DFT results

Hf3W3C5 (Cm), (001) biaxial strain, ε = +1.5% by r2SCAN -> longest W–neighbour distance in the first coordination sphere 2.261 Å, (001) out-of-plane strain -0.934 %
Ta2WGe6 (C222) by PBE -> longest W–neighbour distance in the first coordination sphere 2.893 Å
Ta2WC3 (C2/m), at 15 GPa by PBEsol -> longest W–neighbour distance in the first coordination sphere 2.166 Å, relative volume change -3.795 %
TiWO5 (Amm2), +1.6% uniaxial strain parallel to [010] by LDA -> longest W–neighbour distance in the first coordination sphere 1.976 Å, average Poisson strain -0.432 %
W3Mn3B4 (Amm2), +3% uniaxial strain along [001] by PBEsol -> longest W–neighbour distance in the first coordination sphere 2.335 Å, average Poisson strain -0.732 %
WMoSi4 (C2/m), -2% uniaxial strain along [100] by PBEsol -> longest W–neighbour distance in the first coordination sphere 2.615 Å, average Poisson strain 0.367 %
WMoC (Pnc2) by r2SCAN -> longest W–neighbour distance in the first coordination sphere 2.128 Å
ordered TaW0.5Mo0.5S4 (Cm), (001) biaxial strain, ε = +1.6% by r2SCAN+D3(BJ) -> longest W–neighbour distance in the first coordination sphere 2.431 Å, (001) out-of-plane strain -0.735 %
WMo3S8 (Imm2), -0.75% biaxial strain in the (010) plane by PBE+D3(BJ) -> longest W–neighbour distance in the first coordination sphere 2.400 Å, (010) out-of-plane strain 0.256 %
ordered W0.5Mo0.5O3 (Imma), +3.6% uniaxial strain parallel to [001] by LDA -> longest W–neighbour distance in the first coordination sphere 1.887 Å, average Poisson strain -0.593 %
ordered W0.375Mo0.625N (Cm), (001) biaxial strain, ε = +3% by PBE -> longest W–neighbour distance in the first coordination sphere 2.265 Å, (001) out-of-plane strain -2.120 %
WMoGe2Si2 (Cm), -2% biaxial strain in the (001) plane by PBEsol -> longest W–neighbour distance in the first coordination sphere 2.713 Å, (001) out-of-plane strain 0.738 %
ordered W0.5Mo0.5 (Cmme) by PBEsol -> longest W–neighbour distance in the first coordination sphere 2.736 Å
NbWSn2S8 (Cm), +2% uniaxial strain parallel to [100] by PBE+D3(BJ) -> longest W–neighbour distance in the first coordination sphere 2.439 Å, average Poisson strain -0.388 %
ordered W0.25Mo0.75Te2 (Imm2), at p = 6 GPa by r2SCAN+rVV10 -> longest W–neighbour distance in the first coordination sphere 2.698 Å, relative volume change -10.32 %
WPN3 (Amm2), (010) biaxial strain, ε = +2% by PBEsol -> longest W–neighbour distance in the first coordination sphere 2.044 Å, (010) out-of-plane strain -1.495 %
ordered WGe0.5Si1.5 (Amm2), -1% uniaxial strain parallel to [100] by PBE -> longest W–neighbour distance in the first coordination sphere 2.734 Å, average Poisson strain 0.150 %
TaWCN (Cm), +1.5% uniaxial strain parallel to [010] by PBEsol -> longest W–neighbour distance in the first coordination sphere 2.246 Å, average Poisson strain -0.324 %
TiW (P21/m), +1.5% biaxial strain in the (001) plane by PBEsol -> longest W–neighbour distance in the first coordination sphere 3.247 Å, (001) out-of-plane strain -1.703 %
TaWN2 (Pmm2), -3% biaxial strain in the (100) plane by PBE -> longest W–neighbour distance in the first coordination sphere 2.192 Å, (100) out-of-plane strain 1.587 %
WMoC2O2 (Cm), +2% uniaxial strain along [010] by PBE+D3(BJ) -> longest W–neighbour distance in the first coordination sphere 2.133 Å, average Poisson strain -0.199 %
WMoN2 (C2/m), +2.4% uniaxial strain along [010] by PBEsol -> longest W–neighbour distance in the first coordination sphere 2.184 Å, average Poisson strain -0.588 %
NbWSi4 (C2/m), +0.75% uniaxial strain parallel to [010] by PBE -> longest W–neighbour distance in the first coordination sphere 2.680 Å, average Poisson strain -0.201 %
W5GeSi2 (Ima2) by PBEsol -> longest W–neighbour distance in the first coordination sphere 3.250 Å